Simulation summary

compound, symmetry, method, result
intermetallic W₅Mo₇, P2/m, DFT-r2SCAN, elastic constant (C11) 461 GPa; elastic constant (C12) 207 GPa; elastic constant (C13) 208 GPa; elastic constant (C22) 476 GPa; elastic constant (C23) 195 GPa; elastic constant (C33) 475 GPa
intermetallic Ca₅Mg₂, R3̄m, DFT-r2SCAN, elastic constant (C11) 45.5 GPa; elastic constant (C12) 12.6 GPa; elastic constant (C13) 6.5 GPa; elastic constant (C33) 52.2 GPa; elastic constant (C44) 8.7 GPa; elastic constant (C14) 6.6 GPa
copper palladium oxide Cu₂PdO₄, P1̄, DFT-r2SCAN, elastic constant (C44) 87.9 GPa; elastic constant (C55) 46.1 GPa; elastic constant (C66) 68.8 GPa; elastic constant (C14) -1.8 GPa; elastic constant (C15) 3.3 GPa; elastic constant (C16) -2.2 GPa
sodium niobium oxide NaNb₃O₈, Ibam, DFT-r2SCAN, elastic constant (C44) 11.4 GPa; elastic constant (C55) 63.0 GPa; elastic constant (C66) 129 GPa
strontium carbide SrC₈, P6/mmm, DFT-r2SCAN, elastic constant (C11) 704 GPa; elastic constant (C12) 86.6 GPa; elastic constant (C13) 27.6 GPa; elastic constant (C33) 109 GPa; elastic constant (C44) 13.3 GPa
intermetallic BaPdCu₂Ga₄, R3̄m, DFT-r2SCAN, elastic constant (C11) 135 GPa; elastic constant (C12) 57.2 GPa; elastic constant (C13) 40.1 GPa; elastic constant (C33) 117 GPa; elastic constant (C44) 36.0 GPa; elastic constant (C14) -22.0 GPa
intermetallic TiNb₄Mo₃, Pmmm, DFT-r2SCAN, elastic constant (C11) 325 GPa; elastic constant (C12) 136 GPa; elastic constant (C13) 143 GPa; elastic constant (C22) 276 GPa; elastic constant (C23) 182 GPa; elastic constant (C33) 274 GPa
intermetallic Pr₇Ni₃, P6₃mc, DFT-r2SCAN, elastic constant (C11) 61.8 GPa; elastic constant (C12) 46.6 GPa; elastic constant (C13) 33.9 GPa; elastic constant (C33) 68.2 GPa; elastic constant (C44) 10.8 GPa
intermetallic Sr₂Ag₃Sn₂, C2/m, DFT-r2SCAN, elastic constant (C11) 75.0 GPa; elastic constant (C12) 32.1 GPa; elastic constant (C13) 20.6 GPa; elastic constant (C22) 88.3 GPa; elastic constant (C23) 29.6 GPa; elastic constant (C33) 70.6 GPa
Mg3Cu2Ga4, C2/m, DFT-r2SCAN, elastic constant (C44) 34.9 GPa; elastic constant (C55) 43.3 GPa; elastic constant (C66) 39.2 GPa; elastic constant (C15) -15.9 GPa; elastic constant (C25) -10.0 GPa; elastic constant (C35) -15.3 GPa
C₁₅H₁₅NO₂, P1̄, r2SCAN+rVV10, elastic constant (C11) 17.5 GPa; elastic constant (C12) 5.8 GPa; elastic constant (C13) 10.5 GPa; elastic constant (C22) 29.8 GPa; elastic constant (C23) 12.4 GPa; elastic constant (C33) 24.6 GPa
CuC4N2H4Cl2, C2/m, r2SCAN+rVV10, elastic constant (C46) -3.0 GPa
Ta2Pd9Ga, P4/mmm, DFT-r2SCAN, elastic constant (C11) 285 GPa; elastic constant (C12) 170 GPa; elastic constant (C13) 163 GPa; elastic constant (C33) 274 GPa; elastic constant (C44) 93.8 GPa; elastic constant (C66) 105 GPa
titanium chromium aluminum carbide TiCr₃Al₂C₂, P3m1, DFT-r2SCAN, elastic constant (C11) 322 GPa; elastic constant (C12) 60.0 GPa; elastic constant (C13) 74.4 GPa; elastic constant (C33) 322 GPa; elastic constant (C44) 132 GPa; elastic constant (C14) -4.5 GPa
strontium manganese oxide Sr₂Mn₃O₈, C2/m, r2SCAN+U, elastic constant (C11) 202 GPa; elastic constant (C12) 73.1 GPa; elastic constant (C13) 99.9 GPa; elastic constant (C22) 223 GPa; elastic constant (C23) 106 GPa; elastic constant (C33) 230 GPa
C20H20N4O18Tb2, P-1, r2SCAN+rVV10, elastic constant (C44) 10.4 GPa; elastic constant (C55) 8.1 GPa; elastic constant (C66) 15.3 GPa; elastic constant (C14) -1.9 GPa; elastic constant (C15) -0.9 GPa; elastic constant (C16) 4.7 GPa
OsOCl₂, Immm, r2SCAN+rVV10, elastic constant (C44) 14.7 GPa; elastic constant (C55) 28.3 GPa; elastic constant (C66) 35.0 GPa
strontium telluride SrTe₂, Pnma, r2SCAN+rVV10, elastic constant (C44) 24.5 GPa; elastic constant (C55) 23.0 GPa; elastic constant (C66) 40.2 GPa
HfGeSe, P4/nmm, DFT-r2SCAN, elastic constant (C11) 219 GPa; elastic constant (C12) 67.2 GPa; elastic constant (C13) 77.6 GPa; elastic constant (C33) 178 GPa; elastic constant (C44) 83.2 GPa; elastic constant (C66) 108 GPa
huntite-type YSc₃B₄O₁₂, -, DFT-r2SCAN, elastic constant (C11) 317 GPa; elastic constant (C12) 152 GPa; elastic constant (C13) 104 GPa; elastic constant (C33) 198 GPa; elastic constant (C44) 42.8 GPa; elastic constant (C14) 32.5 GPa
magnesium manganese titanium oxide MgMnTi₂O₆, R3, r2SCAN+U, elastic constant (C15) -6.5 GPa
intermetallic VW₆Mo, P4/mmm, DFT-r2SCAN, elastic constant (C11) 482 GPa; elastic constant (C12) 225 GPa; elastic constant (C13) 191 GPa; elastic constant (C33) 524 GPa; elastic constant (C44) 128 GPa; elastic constant (C66) 166 GPa
yttrium copper selenide YCuSe₂, C2/m, DFT-r2SCAN, elastic constant (C46) -8.1 GPa
Y2Ir5P2, P4/mmm, DFT-r2SCAN, elastic constant (C11) 354 GPa; elastic constant (C12) 142 GPa; elastic constant (C13) 127 GPa; elastic constant (C33) 320 GPa; elastic constant (C44) 126 GPa; elastic constant (C66) 135 GPa